formula  symmetry  system  method  remark  result
HfO2  Pca21  Al-N pair (Al_Hf–N_O), charge +3, spin 1/2, on the O site with 3 Hf at a mean 2.10 Å, about C1 symmetry, nucleus: Hf with 7 O at 2.06 to 2.29 Å, 3.08 Å from the atom with the most spin  PBEsol on HSE06 geometries  the electron may be partly the host's own; the isotropic part lacks core polarization  A_iso(¹⁷⁷Hf) 22.9 MHz; ¹⁷⁷Hf anisotropic hyperfine parameter b (A∥ = a + 2b) 3.31 MHz
CuAu-ordered GaAlAs2  P-4m2  K on Al's site, an ordered alloy  HSE06  -  lowest thermodynamically stable charge state -2 e